| formula | system | method | remark | result |
|---|---|---|---|---|
| V-substituted 2H-MoTe2 (P63/mmc, 12.5% of the Mo sublattice, 1.6×10²¹ dopants/cm³) | neutral dopants periodically arranged in the layered bulk, cell fixed to the undoped r2SCAN+rVV10 one, spin-orbit interaction omitted | r2SCAN on r2SCAN+rVV10 geometries | not checked against measurements; one dopant per cell can't show mixed charge states | number of free holes per dopant 1 |
| SiGe (F-43m) with Be on 1.56% of the Si sites (3.7×10²⁰ cm⁻³) | ordered alloy, periodic array of neutral dopants, at the undoped r2SCAN lattice, no spin-orbit coupling | r2SCAN | not checked against measurements | number of free holes per dopant 2 |
| Be-doped Ge (Fd-3m, 3.12 at.% substitutional Be, 1.4×10²¹ cm⁻³) | periodic charge-neutral doping, pristine r2SCAN lattice constants, SOC not included, using the L-valley conduction band edge | r2SCAN | not checked against measurements | number of free holes per dopant 2 |
| bulk GaSb (F-43m) in which 3.12% of the gallium sites are occupied by calcium (impurity density 5.5×10²⁰ cm⁻³) | neutral-dopant supercell, cell held at the pristine r2SCAN+rVV10 lattice, point symmetry 3m at the site, spin-orbit coupling omitted | LAK on r2SCAN geometries | not checked against measurements; another form is close in energy, and other methods may prefer it | number of free holes per dopant 1 |
| P-4m2 phase of InAlP2 in which cadmium substitutes for 12.5% of the aluminum atoms (1.4×10²¹ dopants per cm³) | ordered alloy supercell, periodic charge-neutral doping, pristine r2SCAN lattice constants, SOC not included | HSE06 on r2SCAN geometries | not checked against measurements | number of free holes per dopant 1; theoretical band gap of the undoped host 2.266 eV |
| GaAlAs2 (P-4m2) with Cd on 3.12% of the Ga sites (3.4×10²⁰ cm⁻³) | ordered alloy, periodic array of neutral dopants, at the undoped r2SCAN lattice, no spin-orbit coupling | TASK on r2SCAN geometries | not checked against measurements | number of free holes per dopant 1 |
| bulk AlSb (F-43m) in which 1.56% of the antimony sites are occupied by silicon (impurity density 2.7×10²⁰ cm⁻³) | periodically arranged neutral impurities, cell dimensions from r2SCAN+rVV10 for the undoped crystal, no spin-orbit interaction | r2SCAN | not checked against measurements | number of free holes per dopant 1 |
| bulk AlSb (F-43m) in which 3.12% of the antimony sites are occupied by carbon (impurity density 5.4×10²⁰ cm⁻³) | periodically arranged neutral impurities, cell dimensions from r2SCAN+rVV10 for the undoped crystal, no spin-orbit interaction | HSE06 on r2SCAN geometries | not checked against measurements | number of free holes per dopant 1; theoretical band gap of the undoped host 1.739 eV |
| bulk CdTe (F-43m) in which 6.25% of the tellurium sites are occupied by antimony (impurity density 9.0×10²⁰ cm⁻³) | periodically arranged neutral impurities, cell dimensions from r2SCAN+rVV10 for the undoped crystal, no spin-orbit interaction | TASK on r2SCAN geometries | not checked against measurements | number of free holes per dopant 1 |
| P-4m2 phase of GaAlAs2 in which zinc substitutes for 12.5% of the gallium atoms (1.4×10²¹ dopants per cm³) | ordered alloy supercell, periodic charge-neutral doping, pristine r2SCAN lattice constants, SOC not included | HSE06 on r2SCAN geometries | not checked against measurements | number of free holes per dopant 1; theoretical band gap of the undoped host 1.824 eV |
| Ge (Fd-3m) with Cd on 3.12% of the Ge sites (1.4×10²¹ cm⁻³) | periodic array of neutral dopants, at the undoped r2SCAN lattice, no spin-orbit coupling, conduction band edge taken at L | r2SCAN | not checked against measurements | number of free holes per dopant 2 |